Q: What does r2SCAN ΔSCF on r2SCAN+rVV10 geometries give for a Hf atom (in C6H16HfN2; bonded to 2 N, and to 3 O of the surface) of the adsorbed product of the step O-H* + O-Hf(NEtMe)3* → (O)2Hf(NEtMe)2* + HNEtMe (earlier: Hf(NEtMe)4 binds at O-H and loses NEtMe as HNEtMe) on a-HfO₂ with OH coverage of 6.7 nm⁻² (adsorbed at an areal density of 0.84/nm²) (remark: its lab check passed, but had no case like this; one small patch, and a learned potential made the glass; the product may have lower forms; less sure for a transition metal in a compound)?
A: The EB(Hf 4f7/2) − EB(substrate Hf 4f7/2) is -0.35 eV, the initial-state part of BE(Hf 4f7/2) − BE(substrate Hf 4f7/2) is -0.42 eV and the Hf 4f7/2 XPS shift due to final-state effects, measured from the substrate's own peak is 0.07 eV.

Task: estimate the r2SCAN ΔSCF on r2SCAN+rVV10 geometries result for a Hf atom (in a molecule with no bond to the surface; bonded to 3 N and 5 C) of intact adsorbed HfCp(NMe2)3 on β-Si₃N₄(0001) surface with 6.0 NH₂ and 6.0 NH groups per nm² (adsorbed at an areal density of 0.67/nm²) (remark: not checked against measurements; less sure for a transition metal in a compound).
Answer: Hf 4f7/2 BE shift vs. Hf bound to 3 N and 5 C in CpHf(NMe2)3 vapor -0.69 eV, initial-state part of the Hf 4f7/2 shift (relative to Hf bonded to 3 N and 5 C in gaseous HfCp(NMe2)3) 0.00 eV and final-state (screening) part of the Hf 4f7/2 shift (relative to Hf bonded to 3 N and 5 C in gaseous HfCp(NMe2)3) -0.69 eV